DFT results

an intermediate of the gas-phase ligand exchange Cu(P(CH3)3)(acac) + Al(CH3)3 → Cu(P(CH3)3)(CH3) + Al(acac)(CH3)2 (singlet, with both the old and the new bonds, off the path; acac: acetylacetonate) was studied in ωB97X-D3(BJ), where its Cu-O bond length (bond that breaks during the reaction) equals 2.05 Å, its Mayer bond order (MBO) of the Cu–O bond cleaved during the reaction equals 0.47, its Al-C bond length (bond that breaks during the reaction) equals 2.05 Å, its Mayer bond order (MBO) of the Al–C bond cleaved during the reaction equals 0.78, its distance between the Cu and C atoms that become bonded in the reaction equals 2.22 Å and its Mayer bond order of the Cu–C bond formed in the reaction equals 0.37. A Si atom (bonded to 2 N and 2 C) of intact adsorbed SiMe2(NMe2)2 on bare, unpassivated (110) GaAs (θ = 0.74 nm⁻²) was studied in PBEsol ΔSCF on r2SCAN+rVV10 geometries (remark: its lab check passed, but had no case like this), where its Si 2p3/2 BE (vs. E_vac of the adsorbate-free surface, one-point calibration to experiment) equals 106.36 eV.